DFT results

formula & space group & functional & formation energy from the elements [eV per atom] \\
\hline
AuGaNi2 & Fm-3m, No. 225 & r2SCAN meta-GGA & -0.15 \\
Ge3S3Se2Te & P3m1, No. 156 & vdW-DF3-opt2 & -0.19 \\